Calculated properties

N vacancy near the interface of SiO$_{2}$ deposited on the polar faces of Al$_{0.25}$Ga$_{0.75}$N, 3.9 Å into the Al0.25Ga0.75N from interface 1, the metal face, (0001), of Al0.25Ga0.75N against SiO2, at a site bonded to 2 Al + 2 Ga by HSE06 (remark: one site in one model; includes a wider rearrangement of the stack; this method missed its lab check; includes rebonding) => defect level above the Al$_{0.25}$Ga$_{0.75}$N VBM for a change of charge from 0 to -1 with atoms frozen in the initial-state geometry 4.19 eV, E(q = -1, geometry of q = 0) − E(q = -1, relaxed geometry) 0.77 eV, defect level above the Al$_{0.25}$Ga$_{0.75}$N VBM for a change of charge from -1 to 0 with atoms frozen in the initial-state geometry 2.49 eV, E(q = 0, geometry of q = -1) − E(q = 0, relaxed geometry) 0.93 eV, offset ΔQ of the potential energy minima in the configuration coordinate diagram, 0/-1 30.9 amu^½ Å
N on O's site near the interface of Al2O3 on Al0.25Ga0.75N(0001), 2.8 Å into the amorphous Al2O3 from interface 1, the Ga face, (0001), of Al0.25Ga0.75N against Al2O3, at a site bonded to 4 Al by HSE06 (remark: one site in one model; includes a wider rearrangement of the stack; its depth differs with its charge; this method missed its lab check; includes rebonding) => defect level above the Al$_{0.25}$Ga$_{0.75}$N VBM for a change of charge from +2 to +1 with atoms frozen in the initial-state geometry 2.85 eV, E(q = +1, geometry of q = +2) − E(q = +1, relaxed geometry) 2.11 eV, offset ΔQ of the potential energy minima in the configuration coordinate diagram, +2/+1 8.1 amu^½ Å